First-principles data

When AgZnCdTlS4 (No. 82) is calculated with WC (remark: doubtful: it includes the strain energy of another functional's geometry), the mixing energy relative to AgCd2TlS4 and AgZn2TlS4 in the I-42m structure is -2.325 meV atom⁻¹.